DFT results

ZrSiO4 (space group I-4m2) by DFT-PBEsol (remark: doubtful) → electron effective mass 1.14 m_e
MoW3S8 (space group Imm2, #44), under biaxial strain of -0.8% in the (001) plane by optB88-vdW (remark: doubtful) → electron effective mass 0.53 m_e
Pb8Cd2S5Te5 (space group Cm, #8), uniaxial strain ε = -2% along [100] by DFT-r2SCAN → electron effective mass 0.27 m_e
AlB2N3 (space group Cm, #8) by rev-vdW-DF2 → electron effective mass 1.38 m_e
Ga2AlBAs4 (space group Pm) by revPBE+D3(BJ) → electron effective mass 0.20 m_e
wurtzite-derived ZnSiN2 by optB88-vdW → electron effective mass 0.33 m_e
ZrSnHf2Si4O16 (space group Immm, #71), under biaxial strain of -1.2% in the (001) plane by DFT-PBE → electron effective mass 0.64 m_e
AgSbF4 (space group Cmmm, #65) by DFT-PBE → electron effective mass 0.95 m_e